With HSE06 + spin-orbit coupling, we obtain for AlAs0.625P0.375/In0.0625Ga0.9375P on AlAs0.625P0.375(001) an electron barrier from the first layer into the second of 0.184 eV, a hole barrier from the first layer into the second of -0.357 eV, a calculated first layer's gap of 2.03 eV and a calculated second layer's gap of 1.85 eV. Calculations on the CdSe/MgSe heterojunction grown on ZnTe(001) with HSE06 + spin-orbit coupling yield an electron barrier from the first layer into the second of 1.28 eV, a hole barrier from the first layer into the second of 0.730 eV, a calculated first layer's gap of 1.38 eV and a calculated second layer's gap of 3.39 eV. Calculations on the In0.75Ga0.25As0.5P0.5/In0.75Al0.25As heterojunction grown on InP(001) with HSE06 + spin-orbit coupling yield an electron barrier from the first layer into the second of 0.0593 eV, a hole barrier from the first layer into the second of -0.141 eV, a calculated first layer's gap of 0.960 eV and a calculated second layer's gap of 0.878 eV. Calculations on the Zn0.25Mg0.75S0.9375Se0.0625/Ge heterojunction grown on Ge(110) with HSE06 + spin-orbit coupling (remark: this method failed a lab check: barrier for electrons) yield an electron barrier from the first layer into the second of -0.332 eV. Calculations on the AlAs0.8125Sb0.1875/InP heterojunction grown on In0.5Al0.5As(001) with HSE06 + spin-orbit coupling yield an electron barrier from the first layer into the second of -0.364 eV, a hole barrier from the first layer into the second of 0.250 eV, a calculated first layer's gap of 1.50 eV and a calculated second layer's gap of 1.39 eV. With HSE06 + spin-orbit coupling, we obtain for the Al0.0625Ga0.9375As/MgS heterojunction grown on MgS(110) (remark: this method failed a lab check: barrier for electrons) an electron barrier from the first layer into the second of 0.447 eV. With HSE06 + spin-orbit coupling, we obtain for CdSe/Zn0.1875Cd0.8125Se0.375Te0.625 on Zn0.125Cd0.875Se(001) an electron barrier from the first layer into the second of 0.449 eV, a hole barrier from the first layer into the second of -0.713 eV, a calculated first layer's gap of 1.37 eV and a calculated second layer's gap of 1.11 eV. With a dielectric-dependent hybrid + spin-orbit coupling, we obtain for the BaTi0.5Ge0.5O3/KNbO3 heterojunction grown on SrTiO3(001) (remark: this method failed a lab check: barrier for electrons) an electron barrier from the first layer into the second of -1.50 eV. With HSE06 + spin-orbit coupling, we obtain for the In0.75Al0.25As0.3125P0.125Sb0.5625/Hg0.3125Mg0.6875Se0.25Te0.75 heterojunction grown on MgSe0.1875Te0.8125(110) (remark: this method failed a lab check: barrier for electrons) an electron barrier from the first layer into the second of 0.523 eV. With HSE06 + spin-orbit coupling, we obtain for In0.0625Ga0.9375As0.9375P0.0625/In0.0625Al0.8125Ga0.125As on GaAs(001) an electron barrier from the first layer into the second of 0.249 eV, a hole barrier from the first layer into the second of 0.431 eV, a calculated first layer's gap of 1.25 eV and a calculated second layer's gap of 1.93 eV. Calculations on Zn0.375Cd0.625Se/Hg0.375Cd0.4375Mg0.1875S0.375Se0.625 on InP(001) with HSE06 + spin-orbit coupling yield an electron barrier from the first layer into the second of -0.438 eV, a hole barrier from the first layer into the second of 0.0505 eV, a calculated first layer's gap of 1.62 eV and a calculated second layer's gap of 1.23 eV. With a dielectric-dependent hybrid + spin-orbit coupling, we obtain for the β-AlGaO3/β-Al1.5Ga0.5O3 heterojunction grown on β-AlGaO3(010) an electron barrier from the first layer into the second of 0.406 eV, a calculated first layer's gap of 6.41 eV and a calculated second layer's gap of 6.93 eV.